Simulation summary

## α-Fe2O3 (space group R-3c)
r²SCAN+U results
highest mode slope: 4.3 cm-1/GPa
highest mode Gruneisen parameter: 1.39
least Gruneisen parameter of modes from 50 cm-1: 0.88
bulk modulus: 215 GPa
lab value: bulk modulus 206.6 GPa (hematite, 298 K, adiabatic)

## TlPr2 (space group Pmmn)
DFT-r2SCAN results
highest mode slope: 4.5 cm-1/GPa
highest mode Gruneisen parameter: 1.70
least Gruneisen parameter of modes from 50 cm-1: 0.2
bulk modulus: 47 GPa

## CuTi5Sb2 (space group I4/mcm)
DFT-r2SCAN results
highest mode slope: 4.5 cm-1/GPa
highest mode Gruneisen parameter: 1.55
least Gruneisen parameter of modes from 50 cm-1: -0.5
bulk modulus: 121 GPa

## HfVO4 (space group P2/c)
r²SCAN+U results
highest mode slope: 4.0 cm-1/GPa
highest mode Gruneisen parameter: 1.22
least Gruneisen parameter of modes from 50 cm-1: 0.42
bulk modulus: 242 GPa

## Ba3Pt2ZrO9 (space group P63/mmc)
DFT-r2SCAN results
highest mode slope: 8.7 cm-1/GPa
highest mode Gruneisen parameter: 1.48
least Gruneisen parameter of modes from 50 cm-1: -0.3
bulk modulus: 138 GPa

## Ni4HoP2 (space group P42/mnm)
DFT-r2SCAN results
highest mode slope: 4.1 cm-1/GPa
highest mode Gruneisen parameter: 2.06
least Gruneisen parameter of modes from 50 cm-1: 1.34
bulk modulus: 185 GPa

## MnSbSe2Br (space group Pnma)
r²SCAN+rVV10 results
highest mode slope: 1.3 cm-1/GPa
highest mode Gruneisen parameter: 0.21
least Gruneisen parameter of modes from 50 cm-1: -0.01
bulk modulus: 37 GPa

## Ir2Si (space group Pnma)
DFT-r2SCAN results
highest mode slope: 1.9 cm-1/GPa
highest mode Gruneisen parameter: 1.57
least Gruneisen parameter of modes from 50 cm-1: 1.1
bulk modulus: 301 GPa

## TaMgN2 (space group I41/amd)
DFT-r2SCAN results
highest mode slope: 3.5 cm-1/GPa
highest mode Gruneisen parameter: 1.52
least Gruneisen parameter of modes from 50 cm-1: 0.98
bulk modulus: 259 GPa

## Rh3V (space group Pm-3m)
DFT-r2SCAN results
highest mode slope: 1.9 cm-1/GPa
highest mode Gruneisen parameter: 2.31
least Gruneisen parameter of modes from 50 cm-1: 2.31
bulk modulus: 279 GPa

## SrAs2O6 (space group P-31m)
DFT-r2SCAN results
highest mode slope: 5.0 cm-1/GPa
highest mode Gruneisen parameter: 0.77
least Gruneisen parameter of modes from 50 cm-1: 0.22
bulk modulus: 117 GPa

## GaNiF6 (space group R-3)
r²SCAN+U results
highest mode slope: 1.2 cm-1/GPa
highest mode Gruneisen parameter: 0.08
least Gruneisen parameter of modes from 50 cm-1: 0.01
bulk modulus: 41 GPa

## ScNiAg2F7 (space group Imm2)
r²SCAN+U results
highest mode slope: 7.4 cm-1/GPa
highest mode Gruneisen parameter: 0.94
least Gruneisen parameter of modes from 50 cm-1: -2.3
bulk modulus: 71 GPa

## MgAlON (space group Pca21)
DFT-r2SCAN results
highest mode slope: 5.0 cm-1/GPa
highest mode Gruneisen parameter: 1.04
least Gruneisen parameter of modes from 50 cm-1: -0.72
bulk modulus: 161 GPa

## EuGe3 (space group P63/mmc)
DFT-r2SCAN results
highest mode slope: -1.6 cm-1/GPa
highest mode Gruneisen parameter: -0.39
least Gruneisen parameter of modes from 50 cm-1: -0.39
bulk modulus: 48 GPa

## LaRhO3 (space group Pnma)
DFT-r2SCAN results
highest mode slope: 6.7 cm-1/GPa
highest mode Gruneisen parameter: 2.11
least Gruneisen parameter of modes from 50 cm-1: -0.91
bulk modulus: 191 GPa